When Na4I3Br in Cmcm is calculated with DFT-PBE, the formation enthalpy is -1.34 eV per atom.